First-principles data

When an In atom (bonded to 7 O; to 6 O without the defect; 2.84 Å from the defect) at interstitial H (charge -1; as a hydroxyl; nearest metals Ga at 2.4 Å, Zn at 2.5 Å, Zn at 2.6 Å, In at 2.7 Å and In at 2.8 Å) in amorphous phase of InGaZnO₄ (3 K/ps quench) is calculated with HSE06 on r2SCAN geometries (remark: such values missed their lab check, which had only other elements; a learned potential made the glass; metals trap two of the electrons, and in HSE06 such forms are almost never as stable as charge +1; includes a lasting rearrangement of the glass), the ¹¹⁵In quadrupole coupling C_Q (eQV_zz/h) is 195 MHz.

We ran DFT (r2SCAN) on an H atom (neighbours Zn at 1.65 Å (which has 3 O), Zn at 1.82 Å (4 O), In at 2.43 Å (5 O); nearest O at 2.50 and 2.65 Å) at an O vacancy holding one H (charge 0; as H on metal; the missing O was bonded to 1 In, 1 Ga and 1 Zn; nearest metals Zn at 1.8 Å, Ga at 1.8 Å, In at 2.5 Å, Ga at 3.1 Å and Zn at 3.2 Å) in amorphous In-Ga-Zn oxide (In:Ga:Zn = 1:3:2) (remark: not checked against measurements; a learned potential made the glass; this form is never the stable one in HSE06) and found that its isotropic hyperfine constant A_iso of ¹H is 116 MHz, its smallest-magnitude principal value of the ¹H hyperfine tensor is 112 MHz, its second-strongest principal hyperfine coupling to the hydrogen-1 nucleus is 113 MHz and its A_max(¹H) (hyperfine principal value of largest magnitude) is 123 MHz.